Simulation summary

Q: What does r2SCAN ΔSCF give for a silicon–magnesium defect pair (Si_Ga–Mg_Ga) in zinc-blende GaAs (charge 0, atom: As with 1 Si at 2.35 Å, 2 Ga at 2.46 Å and 1 Mg at 2.57 Å, 2.4 Å from the defect) (remark: such values missed their lab check; one k-point can split like atoms by about 0.3 eV)?
A: The As 3d core-level binding energy shift from the defect-free crystal is -0.02 eV, the As 3d initial-state CLS vs. defect-free bulk is -0.11 eV and the final-state term of the As 3d CLS (referenced to the defect-free bulk) is 0.09 eV.